At the r2SCAN+rVV10 level, the band of the antisymmetric Si-N stretch of N bonded to Hf and two Si (one mode per cell) at the reacting site after the step N-H* + N-Hf(NH2)3* → (N)2Hf(NH2)2* + NH3 (earlier: HfCl4 binds at N-H and loses Cl as HCl, then NH3 replaces the grafted group's Cl with NH2, releasing HCl (three times)) on β-Si₃N₄(0001) with 6.0 NH₂/nm² and 6.0 NH/nm² (1.5 nm² cell) (remark: the product may have lower forms) shows a mean bond distance of the stretching bonds of 1.674 Å and a longitudinal Cartesian force constant between the bonded atoms of 23.4 eV/Å².